Calculated properties

PBE0@PBE run on (11-20) wurtzite AlAs surface (space group P63mc), 12.0 Å film finished: computed direct band gap = 2.918 eV; vs expt.: bulk AlAs (zincblende, F-43m): smallest direct gap 2.95 eV (300 K)
CHGNet 0.3.0 (machine-learned potential) run on (11-20) InGaAsSb surface (space group R3m), 8.6 Å film finished: E_surf = 0.17 J/m²